Computed values

Crystal  Case  Theory  Remark  Result
reaction of the H2F3⁻ anion with Si(OH)F2–OSiH3 (model compound for SiO2) that cleaves the Si–O linkage in water  with 3 extra explicit water molecules and 1 M etchant, via an associative route  ωB97M-V/SMD//B3LYP-D4  this method missed its lab check  Gibbs energy barrier at 25 °C (largest rise from the reactants or any minimum reached first) 27.3 kJ/mol; log10 of the Eyring rate per bond in s⁻¹ (25 °C, 1 mol/L of etchant) 8.0
unsupported monoclinic θ-Al2O3(-201) film (C2/m, 2 cation layers)  orientation given in the axes of a 11.8 × 2.9 × 5.6 Å cell, both faces clean  r2SCAN on r2SCAN+rVV10 geometries  not checked against measurements; the film left that phase as it relaxed, and what it became depends on the search  excess energy per surface area (mean of both faces, relative to the crystal) 1.043 J/m²; energy relative to the bulk α (corundum, R-3c) phase 723.4 meV per cation; magnitude of the difference between its faces' vacuum levels 1.66 eV
CuAu-type In0.5Ga0.5As  Va_{Ga}-Si_{In} complex, atomically ordered alloy, global-minimum geometry for each charge state q  HSE  not checked against measurements  change in formation energy at a hydrostatic volume change of +1.5% (charge 0) 116 meV; change in formation energy at +2% biaxial strain in the (001) plane (charge 0) 33 meV; change in formation energy at -1% strain under uniaxial stress along [100] of the tetragonal cell in the most favourable orientation (charge 0) -42 meV; change in formation energy at +1% strain under uniaxial stress along [100] of the tetragonal cell in the most favourable orientation (charge 0) 4 meV
ZnO  V_Zn, direction-averaged, q = -2, n_def = 1e20 cm⁻³, carrier-phonon scattering not included  r2SCAN + T-matrix and Boltzmann transport  this method missed its lab check on dopants that give free carriers; the defect's scattering is probably a little low; a lower structure may have been missed; this charge state may not be the stable one; rough, as an atom is too loosely held to be harmonic  lattice thermal conductivity at 300 K (free paths limited by boundaries to 20 nm) 7.93 W/(m K); lattice thermal conductivity at 300 K (free paths limited by boundaries to 100 nm) 12.4 W/(m K); lattice thermal conductivity at 300 K (free paths limited by boundaries to 1000 nm) 17.0 W/(m K)
beta-Si3N4  Mg_{Si}-C_{N} complex, charge -1, on the N site with 3 Si at 1.73 Å, atom: Mg with 3 N at 1.93 to 1.94 Å and 1 C at 2.10 Å, part of the defect  r2SCAN ΔSCF  such values missed their lab check, which had only other elements; the frozen core may make Mg's shifts 10 to 20% too large  core-level Mg 2p binding-energy shift (relative to Mg on Si's site at charge -2) 0.44 eV; initial-state part of the Mg 2p shift (relative to Mg on Si's site at charge -2) 0.55 eV; final-state (screening) part of the Mg 2p shift (relative to Mg on Si's site at charge -2) -0.11 eV
N dangling bond (backed by two Ga and one Al) with O in place of the N near the interface of SiO2 on the polar faces of Al0.25Ga0.75N  1.1 Å deep in Al0.25Ga0.75N, interface 2, N-face (000-1) Al0.25Ga0.75N/SiO2  r²SCAN  one site in one model; shallow levels aren't counted  stable charge across the gap of Al0.25Ga0.75N 0.00 e
dimerized Si(100)-(2×1) surface saturated with one H atom per dimer atom  Ge2H6 adsorbed, A = 1.18 nm² per cell  transition-state theory on ωB97M-V//r2SCAN+rVV10  not checked against measurements  log10 of the rate constant of molecular desorption in s⁻¹ (150 °C) 11.2; log10 of the rate constant of molecular desorption in s⁻¹ (250 °C) 12.1; log10 of the rate constant of molecular desorption in s⁻¹ (350 °C) 12.7; log10 of the rate constant of molecular desorption in s⁻¹ (450 °C) 13.1
decomposition SiClF* → SiCl* + F* over Si-terminated PtSi(011), indexed with b < a < c  -  r2SCAN+rVV10//rev-vdW-DF2  the same calculation in rev-vdW-DF2 missed its lab check  activation barrier from the adsorbed reactant 0.64 eV
single Ni atom on S-deficient freestanding monolayer 1T-TiS2, with a closest pair of S atoms removed from the top and bottom surfaces  in its most strongly bound position  r2SCAN+rVV10  -  distance from the sheet's mid-plane 1.30 Å; Bader charge of Ni 0.16 e; shortest Ni-S distance 2.07 Å; shortest Ni-Ti distance 2.52 Å
zb-GaN:Ca,Hf with Ca on 4.17% and Hf on 4.17% of cation sites  relaxed lattice parameters and positions (zero stress), one Ga44Ca2Hf2N48 SQS, no configurational averaging  HSE06 on r2SCAN+rVV10 geometries  this method missed its lab check  calculated band gap (counting any defect levels) 2.54 eV
Al2O3 on Al0.25Ga0.75N(0001)  O vacancy (charge 0; 4.8 Å into the amorphous Al2O3 from the interface at the Ga face (0001) of Al0.25Ga0.75N; nearest its centre are Al at 1.5 Å, Al at 1.7 Å and Al at 1.9 Å) in a stack  PBEsol on HSE06 geometries  atoms' shifts narrowly missed their lab check; one small model of the interface; the glass has partly ordered; atoms move off their sites  initial-state Al 2p binding-energy shift caused by the defect (one atom 1.5 Å from the defect's centre) 0.15 eV; initial-state Al 2p binding-energy shift caused by the defect (one atom 1.7 Å from the defect's centre) -0.32 eV; initial-state Al 2p binding-energy shift caused by the defect (one atom 1.9 Å from the defect's centre) -0.45 eV; initial-state O 1s binding-energy shift caused by the defect (one atom 2.0 Å from the defect's centre) 0.89 eV; initial-state O 1s binding-energy shift caused by the defect (one atom 2.4 Å from the defect's centre) 0.14 eV; initial-state Al 2p binding-energy shift caused by the defect (one atom 2.8 Å from the defect's centre) 0.10 eV
Mn_Sc substitution at the Σ5 (310)[001] STGB in Cu3Au-type Al3Sc  with 0.95 solute atoms per square nanometre  LDA + Landauer transport  the same calculation in r2SCAN missed its lab check on pure metals' clean boundaries; what a magnetic solute adds depends strongly on the functional; may not be converged  specific resistance of one spin channel alone (spin up) 4.24 fΩ m²; specific resistance of one spin channel alone (spin down) 3.75 fΩ m²
bilayer SnS2 stacked AbC AcB with one layer rotated in plane by 180°  1 GPa out-of-plane compression, bottom-to-top site notation, anions capitalized  optB86b-vdW  not checked against measurements; sensitive to the choice of valence shells  interlayer spacing between the facing atomic planes 2.787 Å
HCl-adsorbed AlN(10-10) (surface density 1.1 HCl nm⁻², no preadsorbed species)  reaction HCl(g) → HCl(surface, split or whole), surface area of 0.93 nm² per cell  RPA@PBEsol//r2SCAN+rVV10  not checked against measurements  mean reaction energy (from zero up to this coverage) -3.30 eV
clean RuAl(110) surface  C atom (bonded to 2 H and C, and to 2 Ru of the surface; one of 2 alike) of intact adsorbed (2,4-dimethylpentadienyl)(ethylcyclopentadienyl)ruthenium, adsorbate coverage of 1.00 per nm²  r2SCAN ΔSCF on r2SCAN+rVV10 geometries  not checked against measurements; partly dissociated, with a bond stretched by over 18%  core-level C 1s binding-energy shift (relative to C bonded to 2 H, C and Ru in gaseous Ru(EtCp)(dmpd), after adding the adsorbate-free surface's work function) -0.15 eV; initial-state part of the C 1s shift (relative to C bonded to 2 H, C and Ru in gaseous Ru(EtCp)(dmpd), after adding the adsorbate-free surface's work function) 2.23 eV; final-state (screening) part of the C 1s shift (relative to C bonded to 2 H, C and Ru in gaseous Ru(EtCp)(dmpd), after adding the adsorbate-free surface's work function) -2.38 eV
HfF4(100) slab with one more HfF4 unit  reaction Hf* + F* + Al(CH3)3(g) → Hf(CH3)* + AlF(CH3)2(g) at the added Hf atom (originally bonded to 6 F), surface area of 1.52 nm² per cell  r2SCAN+rVV10  not checked against measurements  reaction energy of the ligand's uptake 0.21 eV
a-In–Ga–Zn–O with cation ratio In:Ga:Zn = 3:2:1  In atom (bonded to 6 O at 2.06 to 2.28 Å), quenched structure 1, no defects  r2SCAN with semicore states  such values missed their lab check, which had only other elements; a learned potential made the glass  quadrupole coupling C_Q of ¹¹⁵In 213 MHz
Ni(CH2CHCH2)Cp adsorbed on Si-terminated NiSi2(111) precovered with 5.2 I per nm²  in-plane cell area 1.15 nm²  rev-vdW-DF2  -  net Bader charge on the adsorbate -0.19 e; work function change on adsorption -0.91 eV; highest harmonic wavenumber of the adsorbate 3162 cm-1
initially bare Ge(100), with buckled dimers (p(2×2)), after adsorbing 3.1 Cl per nm²  1.28 nm² cell  r2SCAN+rVV10  from a provisional projection  mean ICOHP of the intact back bonds to Ge before the modification (surface Ge bonded to 1 Cl of the added atoms) -4.86 eV; mean ICOHP of the intact back bonds to Ge after the modification (surface Ge bonded to 1 Cl of the added atoms) -4.94 eV
amorphous InGaZnO4  reaction Zn-O + HF → Zn-F + H-O of one molecule with one Zn-O bond, at one 2.05 Å bond picked for a low transition state, with the attacked Zn bonded to 4 O, and the leaving O to 2 Ga and 2 Zn at angles of 99°, 113° and 126° to the bond, in the product  r2SCAN+rVV10  a learned potential made the glass; other bonds change too; the molecule falls apart with no barrier  distance from the attacked Zn to the leaving O 2.96 Å; distance from the attacked Zn to the molecule's F 1.92 Å; distance from the molecule's F to the transferred H 1.61 Å; distance from the leaving O to the transferred H 0.99 Å
an adlayer of atomic C on Si-terminated IrSi(011) (axes b < a < c)  1.57 nm² cell  RPBE//rev-vdW-DF2  not checked against measurements; the surface itself rearranges; at best metastable in rev-vdW-DF2  mean formation energy per adsorbate (10.2 per nm², against CH4(g) and H2(g)) 3.22 eV; mean formation energy per adsorbate (10.8 per nm², against CH4(g) and H2(g)) 3.23 eV; mean formation energy per adsorbate (11.4 per nm², against CH4(g) and H2(g)) 3.29 eV
isolated cesium adatom on an unsupported 2H-WS2 monolayer  -  r2SCAN+rVV10  depends on the cell's size; not checked against measurements  formation energy when neutral (from bcc Cs) -1.11 eV
Gd–Ge co-doped polar o-phase ZrO2 (Pca2_1) with Gd on 6.25% and Ge on 3.12% of cation sites, compensated by vacancies on 1.56% of O sites  stress-free, single Zr29Gd2GeO63 special quasirandom structure, collective polarization reversal through the nonpolar tetragonal intermediate  r2SCAN+rVV10  4f levels left out  volume per cation site (at the transition state) 34.28 Å³; calculated band gap (at the transition state) 4.09 eV
gas-phase reaction SiCl(NH2)⁻ → Si(NH2) + Cl⁻  -  ωB97M-V//ωB97X-D3(BJ)  not checked against measurements  dissociation energy at 0 K 1.09 eV